Calculated properties

DFT (r2SCAN) predicts that zeta-Nb2O5 (at T = 300 K) has a κ_L along a of 6.7 W/m·K, a lattice thermal conductivity κ_l in the b direction of 7.3 W/m·K and a κ_L along c of 7.7 W/m·K. Experiment gives Nb2O5 (amorphous) a thermal conductivity of 1.1 W/(m K) (film, 298 K, after heating to 500 C, picosecond thermoreflectance).

r2SCAN+rVV10 predicts that In2Ca5Sb6 in #55 (at T = 300 K) has a κ_L along a of 1.1 W/m·K, a lattice thermal conductivity κ_l in the b direction of 1.1 W/m·K and a κ_L along c of 2.0 W/m·K. Experimentally, In2Ca5Sb6 (Pbam) has a thermal conductivity of 1.4 W/(m K) (300 K).

DFT (r2SCAN) gives Pb2As2O5 in #14 (at T = 300 K) a lattice thermal conductivity (k_L) of 1.0 W/m·K, a κ_L (isotopically pure) of 1.0 W/m·K, a phonon thermal conductivity for a grain size of 100 nm of 0.80 W/m·K, a phonon thermal diffusivity of 0.53 mm²/s, a heat capacity at constant volume (C_v) of 1.92 MJ/(m³ K) and a heat-capacity-weighted anharmonic linewidth (% of frequency) of 4.1.

DFT (r2SCAN) gives 8H-ZnS (at T = 600 K) a κ_L along a of 13 W/m·K, a lattice thermal conductivity κ_l in the b direction of 13 W/m·K and a κ_L along c of 10 W/m·K.